Q: What does PBEsol give for Al<sub>3</sub>Ga<sub>3</sub>P<sub>4</sub>As<sub>2</sub> (P3m1, No. 156)?
A: The elastic modulus C<sub>13</sub> is 40.54 GPa, the elastic modulus C<sub>33</sub> is 160.6 GPa, the elastic modulus C<sub>44</sub> is 40.63 GPa, the ν (Hill average) is 0.258, the estimated Vickers hardness (empirical correlation) is 6.986 GPa and the longitudinal sound velocity v<sub>l</sub> (polycrystalline) is 6.190 km/s.